Computed values

Task: estimate the WC result for GeSn4S2Te3 (I4mm).
Answer: computed energy band gap 0.0 eV

Q: What does SevenNet-l3i5 (machine-learned potential) give for Ga2PAs (Pmm2)?
A: The configurational energy relative to the ordered Pm structure containing 56% unlike pairs is -0.740 meV per atom.